{"compound": "Ca2AlTaO6", "space_group": "P4/mmm", "method": "GGA-PBE", "remark": "doubtful: it includes the strain energy of another functional's geometry", "formation enthalpy [eV atom⁻¹]": -3.00}